First-principles data

| compound | space group | measured | functional | result |
|---|---|---|---|---|
| Cu8AlSi2 | Immm | - | r²SCAN | imaginary part of the interband dielectric function at 3 eV 11; imaginary part of the interband dielectric function at 5 eV 7.1 |
| Cs₂CrCl₂F₄ | I4/mmm | - | r2SCAN+U+rVV10 shifted to the HSE06 gap | calculated absorption onset energy minus bandgap 2.59 eV; lowest photon energy with direct absorption coefficient α_dir ≥ 10 μm⁻¹ 5.05 eV; direct-transition absorption coefficient α(589 nm) 0.00 per μm; ideal solar cell efficiency for a 0.5 μm thick absorber with direct absorption only 1.6 % |
| Nb3V3Sb2 | R32 | - | r²SCAN | average QTAIM atomic volume of Nb 16.7 Å³; average QTAIM atomic volume of V 12.5 Å³; average QTAIM atomic volume of Sb 23.0 Å³ |
| RhGeF₆ | P1̄ | - | r²SCAN | shear modulus G 26.4 GPa; Young modulus 64.5 GPa; lateral contraction ratio ν 0.22; mass density 4.89 g cm⁻³; bulk modulus B 36.2 GPa; A^U 4.9 |
| Cs4As2O7 | C2 | - | r²SCAN | ΔEf -1.81 eV atom⁻¹ |
| Hf₂ON₂ | C2/m | - | r²SCAN | main component Vzz of the EFG tensor at O -1.68 ×10²¹ V/m²; O-site field-gradient asymmetry parameter 0.55; magnitude of the O quadrupole coupling constant 1.04 MHz; highest NQR transition frequency for O 0.296 MHz |
| Hf₃Nb₃Al₂ | Pmmm | - | r²SCAN | main component Vzz of the EFG tensor at Al -0.50 ×10²¹ V/m²; Al-site field-gradient asymmetry parameter 0.12; magnitude of the Al quadrupole coupling constant 1.76 MHz; highest NQR transition frequency for Al 0.526 MHz |
| LaPtGa₂Ge | I4mm | - | r²SCAN | DOS at the Fermi level 0.27 per eV per atom |
| NaCaMnCl5 | C2/c | - | HSE06 | size of the largest magnetic moment inside any manganese atomic sphere 4.34 μ_B |
| Zr₂Zn | Cmcm | - | r²SCAN | main component Vzz of the EFG tensor at Zn -3.00 ×10²¹ V/m²; Zn-site field-gradient asymmetry parameter 0.48; magnitude of the Zn quadrupole coupling constant 8.86 MHz; highest NQR transition frequency for Zn 2.55 MHz |
| YHf5 | P-62m | - | r²SCAN | electron count per formula unit in the interstitial region 0.06 |
| La₆As₃PS₂ | C2/m | - | r2SCAN+rVV10 | shear modulus G 45.8 GPa; Young modulus 115 GPa; lateral contraction ratio ν 0.25; mass density 5.75 g cm⁻³; bulk modulus B 77.6 GPa; A^U 1.1 |
| Cs₂NdHoO₄ | P3̄m1 | - | r²SCAN | closest Ho–O contact distance 2.34 angstrom; closest Nd–O contact distance 2.41 angstrom; closest Cs–O contact distance 3.08 angstrom |
| TbBO₃ | Ama2 | - | r²SCAN | hole effective mass along a 0.74 mₑ; effective hole mass parallel to b 3.7 mₑ; hole effective mass along the c axis 13 mₑ |
| C13H14Cl2N2O2RuS | P-1 | - | r2SCAN+rVV10 | conduction-band effective mass 16.00 mₑ |
| CaIn₆Bi₂ | C2/m | - | r2SCAN+rVV10 | ρλ product along the least favorable axis 20.9 ×10⁻¹⁶ Ω m² |
| Pb₄HgSe₅ | I4/mmm | - | HSE06 | calculated band gap including spin-orbit coupling 0.00 eV |
| CaLa₂ZrO₆ | R3 | - | HSE06 | calculated energy band gap 5.97 eV |
| Y(CN₂)F | Cmcm | - | r²SCAN | ratio of bulk to shear moduli (K/G) 1.68; longitudinal wave velocity 6.24 km s⁻¹; transverse sound velocity 3.60 km s⁻¹; average speed of sound 3.99 km s⁻¹; Debye temp. 523 K; κph,min 1.4 W m-1 K-1 |
| YAgAu2 | Fm-3m | - | r²SCAN | stiffness coefficient c11 109 GPa; stiffness coefficient c12 98.2 GPa; stiffness coefficient c44 30.5 GPa |
| cubic double perovskite Sr₂MnWO₆ | - | - | r2SCAN+U | band-gap shift per unit pressure -51.9 meV/GPa; calculated slope of Eg versus the natural logarithm of volume 7.41 eV; calculated rate of change of the minimum vertical gap with the natural logarithm of volume 7.41 eV; volume dependence of the magnetic moment, ∂ln m/∂ln V 0.12; bulk modulus B 143 GPa |
| Ni3Sn-type Mg₀.₇₅Cd₀.₂₅ | - | - | r²SCAN | imaginary part of the interband dielectric function at 0.5 eV 63; imaginary part of the interband dielectric function at 0.75 eV 73; imaginary part of the interband dielectric function at 1 eV 144; imaginary part of the interband dielectric function at 1.25 eV 58; imaginary part of the interband dielectric function at 1.5 eV 29; imaginary part of the interband dielectric function at 2 eV 19 |
| KCuPaS₃ | Cmcm | - | r²SCAN | VB1–VB2 splitting in the spin channel of the VBM 0.00 eV |
| ordered Ta₁.₅Nb₁.₅Pt | R32 | - | r²SCAN | stiffness coefficient c11 356 GPa; stiffness coefficient c12 149 GPa; stiffness coefficient c13 178 GPa; stiffness coefficient c33 323 GPa; stiffness coefficient c44 126 GPa; stiffness coefficient c14 37.6 GPa |
| V₃Mo₃Al₂ | R32 | - | r²SCAN | mean atoms-in-molecules (AIM) charge on V 0.58 e; mean atoms-in-molecules (AIM) charge on Mo -0.96 e; mean atoms-in-molecules (AIM) charge on Al 0.57 e |
| Ca₂Mg₃Cu₂Ga | Cm | - | r²SCAN | width of the hyperbolic region 0.00 eV; mean imaginary dielectric constant ε₂ due to interband transitions at wavelengths of 800 to 2500 nm 51 |
| YAl₂Ge₂ | P3̄m1 | - | r²SCAN | main component Vzz of the EFG tensor at Y -0.82 ×10²¹ V/m²; Y-site field-gradient asymmetry parameter 0.00; main component Vzz of the EFG tensor at Al -0.25 ×10²¹ V/m²; Al-site field-gradient asymmetry parameter 0.00; magnitude of the Al quadrupole coupling constant 0.870 MHz; highest NQR transition frequency for Al 0.261 MHz |
| CsSr₂OsO₅ | Immm | - | HSE06 | calculated energy band gap 2.57 eV |
| Hg₂Cd₂ZnTe₅ | I4̄m2 | - | GW (G0W0@r2SCAN) | calculated energy band gap 0.89 eV |
| Mg₂SnS₄ | P4₁22 | Mg2SnS4 (orthorhombic, Pnma): density 3.237 g/cm³ (single crystal, calculated from X-ray cell) | r²SCAN | E_hull 12 meV per atom; crystal binding energy relative to isolated atoms 3.80 eV atom⁻¹; mass density 3.25 g cm⁻³; DFT+SOC formation energy -1.155 eV atom⁻¹ |
| La₃Au₄Si₄ | Immm | - | r²SCAN | compression modulus 104 GPa |
| Sc₂Os₅B₄ | Pbam | - | r²SCAN | average QTAIM atomic volume of Sc 9.0 Å³; average QTAIM atomic volume of Os 16.4 Å³; average QTAIM atomic volume of B 7.4 Å³ |